First-principles data

Q: What does HSE06 on r²SCAN geometries give for an O atom (bonded to 4 In; 3.55 Å from the defect) at an O vacancy (charge +2; the missing O was bonded to 3 In; nearest metals In at 1.7 Å, In at 2.3 Å, In at 2.4 Å, In at 3.1 Å and In at 3.3 Å) in a-InGaZnO (In:Ga:Zn = 10:1:1) (remark: such values missed their lab check; a learned potential made the glass; includes a lasting rearrangement of the glass)?
A: The C_Q(¹⁷O) is 0.76 MHz.

Q: What does HSE06-D3(BJ)//r²SCAN+rVV10 give for the reaction HfCl4 → HfCl3* + Cl* (opening one of the surface's Si-Si bonds) on Cl/Si(100)-(2×1) at one Cl per dimer atom (lateral cell area: 1.18 nm²) (remark: not checked against measurements)?
A: The ΔE, separated reactants → adsorbed products is 1.67 eV.

Task: estimate the r²SCAN+rVV10 result for dicobalt hexacarbonyl tert-butylacetylene adsorbed on 4H-SiC(0001), with one H on each top Si atom (coverage 0.64 per nm², intact).
Answer: net charge of the adsorbed species by Bader partitioning -0.04 e and adsorption-induced vacuum level shift 0.19 eV

Task: estimate the harmonic free energies on optB88-vdW//rev-vdW-DF2 result for adsorbed NH$_{3}$ on the Al-terminated (001) surface of θ-CuAl$_{2}$ (simulation cell of 1.46 nm² in the surface plane) (remark: not checked against measurements; rough, and ignores reactions).
Answer: equilibrium adsorbate coverage at 200 °C, p(NH$_{3}$) = 10 Pa 0.0 per nm², equilibrium adsorbate coverage at 300 °C, p(NH$_{3}$) = 10 Pa 0.0 per nm² and equilibrium adsorbate coverage at 400 °C, p(NH$_{3}$) = 10 Pa 0.0 per nm²

Task: estimate the r²SCAN result for an O atom (bonded to 3 Ga; 2.38 Å from the defect) at an O vacancy (charge +2; the missing O was bonded to 3 Ga; nearest metals Ga at 2.2 Å, Ga at 2.2 Å, Ga at 2.8 Å, Ga at 3.3 Å and Zn at 3.4 Å) in amorphous Ga-Zn mixed oxide with a molar Ga-to-Zn ratio of 2:1 (remark: such values missed their lab check; a learned potential made the glass; includes a lasting rearrangement of the glass).
Answer: C_Q(¹⁷O) 5.56 MHz and electric-field-gradient (EFG) asymmetry η 0.26

Task: estimate the LC-ωPBE-D3(BJ)/SMD//B3LYP-D4 result for NH$_{2}$O⁻ attack on Si(SiH$_{3}$)$_{3}$-H (a cluster representing silicon) with Si–H cleavage in water (with 3 extra explicit water molecules and 1 M etchant, via an associative route) (remark: this method missed its lab check).
Answer: reactant-complex free energy at 25 °C, referenced to the free reactants 30.6 kJ mol⁻¹, activation free energy from the separated reactants to the first transition state (Si–O bond formation) at 25 °C 36.9 kJ mol⁻¹, Gibbs free energy change for forming the intermediate adduct from the separated reactants at 25 °C 21.3 kJ mol⁻¹, Gibbs free energy of TS2 (Si–H bond cleavage with H transfer) relative to the separated reactants at 25 °C 81.4 kJ mol⁻¹ and ΔG of the product complex vs. separated reactants (25 °C) -19.3 kJ mol⁻¹

Task: estimate the r²SCAN result for the carbon–carbon complex (CSi–CSi) in β-Si$_{3}$N$_{4}$ (P6$_{3}$/m) (charge -2, Cs symmetry, atom: one of the defect's two C, with 3 N and 1 C as neighbours) (remark: further local modes may be missing).
Answer: Einstein frequency along the stiffest axis (all other atoms fixed) 990 1/cm, single-atom vibrational frequency along the axis of intermediate stiffness with all other atoms frozen 863 1/cm and Einstein wavenumber along the softest principal axis (all other atoms fixed) 787 1/cm

Task: estimate the r²SCAN+rVV10//rev-vdW-DF2 result for the reaction Cu(dmap)2* → Cu(dmap)* + dmap* on Cu(111) (dmap: 1-dimethylamino-2-propoxide) (remark: the same calculation in rev-vdW-DF2 missed its lab check; the saddle has no imaginary mode on a rigid slab).
Answer: activation energy from the adsorbed reactant 0.14 eV and E$_{a}$,app (from the gas-phase reactant) -2.50 eV

Q: What does HSE give for V_N near the interface of coherently strained Al$_{0.25}$Ga$_{0.75}$N on GaN(0001) (3.5 Å into Al$_{0.25}$Ga$_{0.75}$N from interface 1, the Ga-polarity (0001) surface of GaN adjoining Al$_{0.25}$Ga$_{0.75}$N, 1 Al + 3 Ga first neighbours) (remark: one site in one model; one charge is only metastable; this method missed its lab check)?
A: The defect level above the GaN VBM for a change of charge from +1 to 0 with atoms frozen in the initial-state geometry is 3.79 eV, the E$_{relax}$ after vertical transition (+1 → 0) is 0.55 eV, the defect level above the GaN VBM for a change of charge from 0 to +1 with atoms frozen in the initial-state geometry is 2.43 eV, the E$_{relax}$ after vertical transition (0 → +1) is 0.81 eV and the mass-weighted displacement ΔQ between charge states +1 and 0 is 2.8 amu^½ Å.

Q: What does r²SCAN give for an O atom (bonded to 4 Ga at 1.89 to 2.22 Å) in amorphous Ga$_{2}$O$_{3}$ (a-Ga$_{2}$O$_{3}$) (no defects, quench #3) (remark: such values missed their lab check; a learned potential made the glass)?
A: The C_Q(¹⁷O) is -2.45 MHz and the electric-field-gradient (EFG) asymmetry η is 0.74.

Task: estimate the DFT-LDA result for Li-In co-doped h-BN-like ZnO (8.33% Li, 8.33% In of cation sites), constrained to be planar (cell and ions relaxed to zero stress, single Zn$_{40}$Li$_{4}$In$_{4}$O$_{48}$ SQS cell) (remark: not checked against measurements).
Answer: unit-cell parameter a 3.394 Å and lattice parameter c 4.442 Å

Task: estimate the r²SCAN result for orthorhombic Pca2₁ ZrO$_{2}$ with Si on 6.25% of cation sites, the dopants ordered in consecutive neighbouring cation planes perpendicular to the polar phase's b axis (polarization flipped uniformly in a stress-free Zr$_{30}$Si$_{2}$O$_{64}$ cell, Pbcm route with oxygen moving to the other side of the cation planes) (remark: not checked against measurements).
Answer: switching barrier E$_{b}$ 194.6 meV per formula unit, energy of the switched state relative to the initial state, with the dopant sites unchanged 0.1 meV per formula unit and P$_{s}$ along c (ΔP/2) 81.9 μC/cm²

Task: estimate the rev-vdW-DF2//r²SCAN+rVV10 result for AlN(10-10), with one NH2 on each top Al and one H on each top N, after adsorbing 8.6 HCl per nm² (lateral cell area of 0.93 nm²).
Answer: modification-induced vacuum level shift, measured against the potential deep inside the slab 1.80 eV

Task: estimate the LC-ωPBE-D3(BJ)/SMD//B3LYP-D4 result for the aqueous cleavage of the Si-N bond of Si(NH2)3-NHSiF3 (a cluster model of silicon nitride) by HF2⁻ (3 further explicit waters, etchant at 1 mol/L, associative path) (remark: this method missed its lab check; in ωB97M-V/SMD it lies below a neighboring minimum, so is no barrier from that side).
Answer: ΔG‡ for Si-N cleavage with H transfer via TS3 measured from the separated reactants at 25 °C 41.8 kJ mol⁻¹

Q: What does HISS give for interstitial C in alpha-Al2O3 (R-3c) (net spin 1 μB at charge +3 and 0 μB at charge +2) (remark: the same atoms are lower as another defect)?
A: The mass-weighted displacement ΔQ between charge states +3 and +2 is 3.37 amu^½ Å and the largest atomic displacement between the +3 and +2 charge states is 0.42 Å.

Q: What does LAK on r²SCAN geometries give for a Zn atom (bonded to 4 O; to 5 O without the defect; 2.58 Å from the defect) at an O vacancy (charge 0; the missing O was bonded to 1 In and 3 Zn; nearest metals In at 1.5 Å, Zn at 1.8 Å, Zn at 1.9 Å, Zn at 2.6 Å and Zn at 3.0 Å) in a-InGaZnO (In:Ga:Zn = 5:1:6) (remark: such values missed their lab check; a learned potential made the glass)?
A: The zinc-67 quadrupolar coupling C_Q is 10.9 MHz.

Task: estimate the LAK on r²SCAN geometries result for an O atom (of a hydroxyl; neighbours In at 2.13 Å (which has 6 O), Ga at 2.20 Å (5 O), In at 2.25 Å (5 O); H at 0.972 Å; 0.97 Å from the defect) at interstitial H (charge +1; as a hydroxyl; nearest metals In at 2.8 Å, Ga at 2.9 Å, In at 2.9 Å, In at 3.1 Å and In at 3.1 Å) in amorphous In-Ga mixed oxide with a molar In-to-Ga ratio of 3:1 (remark: such values missed their lab check; a learned potential made the glass; includes a lasting rearrangement of the glass).
Answer: C_Q(¹⁷O) -6.56 MHz and electric-field-gradient (EFG) asymmetry η 0.24

Task: estimate the r²SCAN result for S at the Σ5 (210)[001] symmetric tilt grain boundary in fcc Ir (one solute atom per 0.83 nm²) (remark: this method missed its lab check).
Answer: lowest segregation energy, referenced to a substitutional site in bulk Ir (negative values favour segregation) -2.00 eV

Task: estimate the transition-state theory on r²SCAN+rVV10 with PBEsol's prefactor result for a single Mo adatom on one layer of pseudomorphic Ir on Rh(111) (remark: not checked against measurements; the program warned about an electronic state; the slab's magnetism may be an artefact; the added element's arrangement is assumed).
Answer: hopping rate per path in the easiest direction at 25 °C 3700 s⁻¹, hopping rate per path in the easiest direction at 100 °C 240000 s⁻¹, hopping rate per path in the easiest direction at 250 °C 2.8e+07 s⁻¹ and hopping rate per path in the easiest direction at 400 °C 3.9e+08 s⁻¹

Q: What does HSE give for silicon replacing oxygen (SiO) in cubic Dy$_{2}$O$_{3}$ (remark: this charge state isn't settled)?
A: The shortest Si–O bond length, q = +6 is 1.62 Å, the displacement of Si from the lattice site in charge state +6 is 2.35 Å, the shortest Si–O bond length, q = +5 is 1.62 Å, the displacement of Si from the lattice site in charge state +5 is 2.41 Å, the shortest Si–O bond length, q = +4 is 1.67 Å and the displacement of Si from the lattice site in charge state +4 is 2.37 Å.

Task: estimate the PBE0-D3(BJ)//ωB97X-D3(BJ) result for the gas-phase dissociative electron attachment e⁻ + Mo(NMe2)2 → Mo(NMe2) + NMe2⁻ (remark: not checked against measurements).
Answer: thermochemical reaction threshold ΔE(0 K) 2.69 eV

Q: What does r²SCAN+rVV10 give for a free-standing ZrO$_{2}$ slab (parent phase: polar orthorhombic Pca21, orientation: (001), cation layers: 6) (1 by 2 cell, polar axis c, positive face takes up 3 OH⁻ and negative face an equal number of H⁺ per 53 Å² cell) (remark: not checked against measurements; includes the effect of the field from its faces' net charge)?
A: The surface excess stress per side of the slab, parallel to the 5.06 Å cell axis (negative if compressive) is 1.64 N/m, the surface excess stress per side of the slab, at right angles to the 5.06 Å cell axis (negative if compressive) is 0.79 N/m and the magnitude of the excess shear force per unit length per face along the 5.06 Å cell edge is 1.40 N/m.

Task: estimate the transition-state theory on optB88-vdW//r²SCAN+rVV10 result for the reaction C4H10O3P* + H2O → BuPO3H2 + OH* at a full inhibitor layer of butylphosphonic acid (bound by BuPO3H2 + OH* → PC4H10O3* + H2O; 0.7 per nm²) on SiOCH, modeled as methylated amorphous SiO$_{2}$ with 2.8 Si-CH$_{3}$ and 1.4 OH per nm² (1.45 nm² supercell, gas pressure 10 Pa) (remark: r2SCAN+rVV10 missed its lab check on layers' densities and losses; one patch of a glass that a learned potential made; the products lie above the transition state; the saddle covers only an earlier part of the step; the slab may have a lower form).
Answer: Arrhenius parameter E$_{a}$ for the rate constant from the adsorbed state at 250 °C 0.65 eV, log10(k/s⁻¹) from the adsorbed state at 250 °C 5.6 and log10 of the reaction probability per impingement at T = 250 °C -6.3

Task: estimate the r²SCAN + spin-orbit coupling result for ScPt$_{2}$Sn (Fm-3m) (r²SCAN geometry) (remark: the lattice has imaginary phonons at 295 K in one or more functionals).
Answer: areal ballistic conductance for transport normal to the (001) plane 0.670 ×10¹⁵ S/m², areal ballistic conductance for transport normal to the (110) plane 0.706 ×10¹⁵ S/m² and areal ballistic conductance for transport normal to the (111) plane 0.726 ×10¹⁵ S/m²

Task: estimate the B2GP-PLYP-D3(BJ)//ωB97X-D3(BJ) result for e + TeBr(NH$_{2}$) → NH$_{2}$ + TeBr+ + 2e (dissociative ionization, gas phase) (remark: not checked against measurements).
Answer: thermochemical reaction threshold ΔE(0 K) 10.88 eV

Task: estimate the ωB97X-D3(BJ) result for the gas-phase protolysis Cu(Me-amd) + HCl → CuCl + HMe-amd (HMe-amd: N,N'-dimethylacetamidine, Me-amd: N,N'-dimethylacetamidinate).
Answer: internuclear separation of the reacting Cu–N bond in the first reactant 2.03 Å, Mayer bond order in reactant 1 of the Cu–N bond involved in the reaction 0.94, q$_{Hirshfeld}$(Cu) in the first reactant 0.38 e, bond distance d(H–Cl) (reactant 2, reacting bond) 1.28 Å and Mayer bond order of the reacting H-Cl bond in the second reactant 0.99

Q: What does PBE0-D3(BJ)/SMD//B3LYP-D4 give for the aqueous cleavage of the W-O bond of WO2(OH)-OWO2OH (a cluster model of WO3) by OH⁻ (3 further explicit waters, etchant at 1 mol/L, hydrolysis) (remark: this method missed its lab check; includes the metal's uptake of water; the metal may hold too few waters; forms with a further bridge, which can be much lower, were left out)?
A: The reactant-complex free energy at 25 °C, referenced to the free reactants is -112.0 kJ mol⁻¹, the Gibbs energy of activation Δ‡G from separated reactants (tungsten–oxygen bond cleavage, T = 25 °C) is -79.8 kJ mol⁻¹ and the ΔG of the product complex vs. separated reactants (25 °C) is -92.6 kJ mol⁻¹.

Q: What does ωB97M-V/C-PCM//B3LYP-D4 give for the aqueous-phase attack of the OH⁻ ion that cleaves the Si–N bond of SiF$_{3}$-NHSiH$_{3}$ (a cluster representing silicon nitride) (with 3 extra explicit water molecules and 1 M etchant, via an associative route) (remark: this method missed its lab check; in ωB97M-V/SMD it lies below a neighboring minimum, so is no barrier from that side)?
A: The free energy of the H-transfer transition state TS3 relative to the isolated reactants at 25 °C is -27.1 kJ mol⁻¹.

Task: estimate the RPBE//rev-vdW-DF2 result for the reaction Ir(EtCp)(CO)2(g) → Ir(s) + 23/4 C(s) + CO2(g) + 9/4 CH4(g) (remark: this method missed its lab check, putting depositions too far uphill).
Answer: electronic energy change of the reaction, ΔE -2.79 eV, free energy of reaction, ΔG$_{r}$, at 200 °C and a partial pressure of 1 bar for each gas -4.00 eV, free energy of reaction, ΔG$_{r}$, at 300 °C and a partial pressure of 1 bar for each gas -4.22 eV and free energy of reaction, ΔG$_{r}$, at 400 °C and a partial pressure of 1 bar for each gas -4.43 eV

Task: estimate the LC-ωPBE-D3(BJ)/SMD//B3LYP-D4 result for F⁻-induced scission of the Ge-H bond of GeH(GeH$_{3}$)$_{2}$-H (a Ge model cluster) in water (1 further explicit water, etchant at 1 mol/L, direct path with no adduct) (remark: this method missed its lab check; the change with temperature is unreliable; with so few waters the separated reactants lie too high, so the etchant seems too reactive; ωB97M-V's barriers for Ge and SiGe are far above those from measured etch rates).
Answer: decadic logarithm of the Eyring–Polanyi rate per bond in s⁻¹ at 80 °C with etchant at 1 mol dm⁻³ -11.6

Q: What does GGA-PBEsol give for LiNbO$_{3}$ (R3c) (LiNbO$_{3}$-type crystal, 1D strain normal to (11-20), transverse cell dimensions held constant)?
A: The σ$_{true}$ (tension, ε = 1.2%) is 2.29 GPa, the σ$_{true}$ (tension, ε = 3%) is 5.36 GPa, the σ$_{true}$ (tension, ε = 6%) is 9.09 GPa, the σ$_{true}$ (tension, ε = 7.5%) is 9.67 GPa, the σ$_{true}$ (tension, ε = 8%) is 9.57 GPa and the σ$_{true}$ (tension, ε = 9%) is 9.52 GPa.

Q: What does DFT-LDA give for Zn and Si co-doped wurtzite AlN (8.33% and 8.33% of cation sites, respectively) ((0001) thin film, 0% epitaxial strain, one Al$_{40}$Zn$_{4}$Si$_{4}$N$_{48}$ SQS supercell, lowest unconstrained path found for ferroelectric switching of 48 f.u.) (remark: not checked against measurements)?
A: The switching barrier E$_{b}$ is 91.2 meV per formula unit.